{"formula": "orthorhombic (Pca2_1) HfO2(111) ferroelectric capacitor with Ru(0001) electrodes at zero bias", "case": "6 cation planes thick, hcp Ru strained to fit the film, abrupt single-domain model, polarization counted from cubic fluorite, with 1/2 O added and 1/2 H added for each outermost cation at its top interface, polarized away from the top interface, at the interface that the polarization points away from", "xc": "r2SCAN+rVV10", "remark": "not checked against measurements", "areal density of contacts from the film's Hf to the electrode's Ru [per nm²]": 20.1, "shortest length of contacts from the film's Hf to the electrode's Ru [Å]": 3.46, "mean length of contacts from the film's Hf to the electrode's Ru [Å]": 3.72}